We ran PBEsol on HSE06 geometries on rhodium at an interstitial site in wurtzite GaN [No. 186] (charge +2, spin 1/2, about Cs symmetry, nucleus: Ga with 4 N at 1.94 Å, 4.19 Å from the atom with the most spin) and found that its ⁶⁹Ga nuclear quadrupole coupling eQV_zz/h is 12.0 MHz and its Voronoi spin population of the atom is 0.029 electrons.